DFT results

Calculations on In$_3$AlP$_3$As (space group P3m1, #156) (-1.5% (0001) biaxial strain) with r2SCAN meta-GGA yield a mean electron effective mass of 0.10 electron masses.
Calculations on Nb2IrGa3 (space group R-3m) with DFT-LDA yield a density of states within about 0.2 eV of the Fermi level of 0.577 states/eV per atom.
Calculations on CuBeSe$_2$ (space group I-42d, #122) (uniaxially strained by +1% along [110], zero transverse strain) with r2SCAN meta-GGA yield a density of states within about 0.2 eV of the Fermi level of 0.685 states/eV per atom, an energy relative to the unstrained cell of 0.617 meV/atom and a uniaxial stress, positive in tension of 1.200 GPa.
Calculations on Zr$_2$CuGa$_3$ (space group R-3m, #166) with mBEEF (remark: doubtful: it includes the strain energy of another functional's geometry) yield a formation energy of -0.60 eV per atom.